Simulation summary

Formula	Space group	System	Functional	Remark	Result
Si	-	defect pair of a substitutional Zn impurity and a F interstitial (Zn_Si–Fᵢ), Cs-symmetric defect, net charge 0	HSE06 at r²SCAN's lattice	-	F–Si bond length at the defect (64-site supercell, single k-point) 1.642 Å
one Cr atom on free-standing graphene with a single C vacancy, at 4% biaxial tension	-	-	HSE06+rVV10 on r²SCAN+rVV10 geometries	the same calculation in r2SCAN+rVV10 missed its lab check	binding strength at the deepest site, measured from the isolated atom (positive if bound) 6.61 eV; ΔETS for atom permeation, referenced to the gas-phase atom -4.92 eV; relative energy of the deepest site (zero: adatom on pristine sheet) -6.18 eV; energy of the penetration transition state referenced to the adatom on the pristine sheet -4.50 eV
orthorhombic calcium silicide (CaSi)	Cmcm	Si antisite on the Ca site (SiCa)	r²SCAN + dilute-defect thermodynamics with r²SCAN vibrations	not checked against measurements; uses lower magnetic states in which it wasn't relaxed	log10 ceq (per lattice site) at 400 °C, stoichiometric composition -15.6; log10 ceq (per lattice site) at 400 °C, Ca-rich by 0.2 at.% -30.8; log10 ceq (per lattice site) at 400 °C, Si-rich by 0.2 at.% -2.7
unsupported (001) nanosheet comprising 6 cationic layers of t-HfO₂ (P42/nmc)	-	Miller indices refer to a 3.6 × 3.6 × 5.2 Å cell, 2×1 supercell, clean surfaces	r²SCAN+rVV10	this method missed its lab check; it may have no barrier to the lower form; only metastable	cation layer 1–2 spacing change vs. bulk (layer 1 at surface, avg. of both sides) 3.2 %; cation layer 2–3 spacing change vs. bulk (layer 1 at surface, avg. of both sides) 0.8 %; cation layer 3–4 spacing change vs. bulk (layer 1 at surface, avg. of both sides) 0.7 %
non-crystalline TiO₂ with 4.1 surface OH groups per square nanometer	-	MoCl5 adsorbed on a full inhibitor layer of acetic acid (bound by AcOH + OH* → C2H3O2* + H2O; 4.1 per nm²), less one molecule per cell,, 1.46 nm² supercell	rev-vdW-DF2//r²SCAN+rVV10	not checked against measurements; one patch of a glass that a learned potential made	molecular E_ads, negative for exothermic adsorption -1.03 eV
zinc oxide (ZnO)	-	La at the Zn position (LaZn), q = +1, n_def = 1 × 10²⁰ cm⁻³, no scattering by free carriers	PBEsol (partly with r²SCAN force constants) + T-matrix and Boltzmann transport	the same calculation in r2SCAN missed its lab check on dopants that give free carriers; the defect's scattering is probably a little low	mean phonon-defect scattering rate τ⁻¹ at 1.5 THz from the force-constant perturbation VK alone 27 ns⁻¹; mean phonon-defect scattering rate τ⁻¹ at 2 THz from the force-constant perturbation VK alone 100 ns⁻¹; mean phonon-defect scattering rate τ⁻¹ at 3 THz from the force-constant perturbation VK alone 52 ns⁻¹; mean phonon-defect scattering rate τ⁻¹ at 4 THz from the force-constant perturbation VK alone 27 ns⁻¹
the reaction RuO2* → RuO* + O* on Ru(0001) precovered with 5.9 N per nm²	-	1.02 nm² cell	r²SCAN+rVV10//rev-vdW-DF2	this method puts whole depositions too far uphill	energy of reaction with all species adsorbed separately -0.45 eV
amorphous InGaZnO₄ with a low mass density of 4.75 g cm⁻³	-	Zn atom (bonded to 4 O at 1.91 to 2.15 Å), defect-free quenched configuration #2	HSE06 on r²SCAN geometries	such values missed their lab check; a learned potential made the glass	electric quadrupole interaction constant C_Q(⁶⁷Zn) 44.5 MHz